reaction of adsorbed cyclo[CCHCHCHCHCH] with adsorbed O to adsorbed cyclo[CCCHCHCHCH] and OH on Ru(10-11) by rev-vdW-DF2 → C-H bond length in the transition state (breaking bond) 1.60 angstrom, d(H–O) at the transition state for the incipient bond 1.32 angstrom, TS imaginary mode frequency with a frozen slab (absolute value) 1648 1/cm, net Bader charge on the adsorbate in the activated complex -1.37 e, zero-point vibrational energy correction to the forward reaction barrier -0.14 eV